{"formula": "α-cristobalite SiO2(101) slab bearing 4.9 single silanols (≡Si-OH) per square nanometer of surface", "case": "band of the bend of OH bonded to Si (mixed with the Si-O stretch of OH bonded to Si; the 4th highest in wavenumber of 4 such; one mode per cell) at the reacting site after the step O-Ru(C5H5)* + HCOOH → O-Ru(O2CH)* + CpH (earlier: RuCp2 binds at O-H and loses Cp as CpH), computational cell 1.6 nm² in area", "xc": "rev-vdW-DF2", "remark": "such values missed their lab check in r2SCAN+rVV10; the product may have lower forms", "harmonic wavenumber [cm-1]": 854}